Simulation summary

monoclinic AuAlAsBr(0 1 0) surface (space group #9), 13.7-Å-thick slab; GGA-PBE; CBM depth below vacuum: 3.54 eV
molybdomenite (PbSeO$_{3}$), (0 0 1) slab, 19.2-Å-thick slab; r²SCAN; CBM depth below vacuum: 2.08 eV
Si2C (space group Imm2), (100) surface, 9.7 Å film; GGA-PBE; CBM depth below vacuum: 4.83 eV
GaS, sheet; GGA-PBE; CBM depth below vacuum: 3.82 eV
monoclinic LiScTe$_{4}$(0 0 1) surface (space group #14), 7.0-Å-thick slab; GGA-PBE; CBM depth below vacuum: 4.19 eV
Bi$_{3}$Sb$_{3}$Se$_{4}$Te$_{5}$, two-dimensional crystal; GGA-PBE (remark: doubtful); CBM depth below vacuum: 4.39 eV
C2Si (space group P3m1), (11-20) surface, 4.4 Å film; HSE03; CBM depth below vacuum: 4.81 eV
TiO$_{2}$-II(0 0 1) surface (space group #60), 7.4-Å-thick slab; GGA-PBE; CBM depth below vacuum: 4.52 eV [measured: TiO2 (phase not stated): electron affinity 4.1 eV (from conduction band minimum versus vacuum)]
cubic InN(1 1 0) surface, 10.7-Å-thick slab; PBE+D4; CBM depth below vacuum: 4.80 eV [measured: InN (P63mc): electron affinity 5.8 eV (approximate)]
rock-salt BaS (space group Fm-3m), (001) surface, 9.6 Å film; PBE+D3(BJ); CBM depth below vacuum: 2.06 eV [measured: BaS (cubic, Fm-3m): electron affinity 0.84 eV (800 K)]
InGaSTe (space group Pmn21), (100) surface, 4.1 Å film; GGA-PBEsol; CBM depth below vacuum: 4.84 eV
aragonite-type SrCO$_{3}$(0 1 0) surface, 10.3-Å-thick slab; r²SCAN; CBM depth below vacuum: 1.85 eV
monoclinic In$_{4}$AlAs$_{2}$Sb$_{3}$(0 1 0) surface (space group #8), 6.7-Å-thick slab; GGA-PBEsol; CBM depth below vacuum: 4.61 eV
monoclinic ordered Hf$_{0.5}$Zr$_{0.5}$Se$_{2}$ (space group #12), two-dimensional crystal, number of layers: 2; r²SCAN+D3(BJ); CBM depth below vacuum: 5.11 eV
LaYO3, (010) film, about 8 Å thick (on the ordered crystal's own axes); HSE06@PBE; CBM depth below vacuum: 1.11 eV
orthorhombic Zn$_{3}$SO$_{2}$(1 1 0) surface (space group #36), 15.5-Å-thick slab; GGA-PBE; CBM depth below vacuum: 4.79 eV
LiF(0 0 1) surface, 9.8-Å-thick slab; MS2; CBM depth below vacuum: 0.58 eV [measured: LiF (Fm-3m): electron affinity 1 eV (nanostructure, 15 nm nanocrystalline film on Si(001), not epitaxial, (e)]
trigonal CdZnSSe(11$\bar{2}$0) surface (space group #156), 8.1-Å-thick slab; PBE0@PBE; CBM depth below vacuum: 3.36 eV
CdPbSSe (space group R3m), (11-20) surface, 6.1 Å film; GGA-PBEsol; CBM depth below vacuum: 3.20 eV
SrCd2P2 (space group P-3m1), (0001) surface, 14.6 Å film; WC; CBM depth below vacuum: 3.67 eV
cubic CsI(0 0 1) surface (space group #225), 11.4-Å-thick slab; GGA-PBEsol; CBM depth below vacuum: 1.53 eV [measured: CsI (Pm-3m): electron affinity 0.1 eV]
zinc blende AlP(1 1 0) surface (space group #216), 5.8-Å-thick slab; PBE+D3(BJ); CBM depth below vacuum: 5.16 eV
orthorhombic Pb$_{2}$SnSeTe$_{2}$(1 0 0) surface (space group #44), 8.9-Å-thick slab; GGA-PBEsol; CBM depth below vacuum: 3.94 eV
alpha-cristobalite SiO$_{2}$(0 0 1) surface, 15.5-Å-thick slab; r²SCAN; CBM depth below vacuum: 3.75 eV [measured: SiO2 (amorphous): electron affinity 0.9 eV (300 K, approximate)]
monoclinic Ga$_{3}$AlP$_{2}$As$_{2}$(0 1 0) surface (space group #8), 7.9-Å-thick slab; GGA-PBEsol; CBM depth below vacuum: 4.20 eV
tellurobismuthite (Bi$_{2}$Te$_{3}$), two-dimensional crystal, number of layers: 2; r²SCAN+rVV10; CBM depth below vacuum: 4.42 eV [measured: Bi2Te3 (R-3m): electron affinity 5.2 eV]
ZrO2 (space group Pca21), (100) surface, 10.5 Å film; GGA-PBEsol (remark: doubtful: a label or description may not fit the structure that was computed); CBM depth below vacuum: 3.80 eV [measured: ZrO2 (phase not stated): electron affinity 2.5 eV]
rhombohedral MgScGaO$_{4}$(11$\bar{2}$0) surface (space group #160), 8.2-Å-thick slab; GGA-PBE; CBM depth below vacuum: 2.70 eV
orthorhombic Ga$_{2}$AlAs$_{3}$(1 0 0) surface (space group #44), 4.0-Å-thick slab; LDA; CBM depth below vacuum: 3.90 eV
pyrite-type ZnSe$_{2}$(1 1 0) surface (space group #205), 6.6-Å-thick slab; HSE06@PBE; CBM depth below vacuum: 3.93 eV
zinc blende BeS(1 1 0) surface (space group #216), 15.5-Å-thick slab; SCAN; CBM depth below vacuum: 3.48 eV
GaVC2 (space group R3m), (11-20) surface, 8.2 Å film; LDA; CBM depth below vacuum: 4.24 eV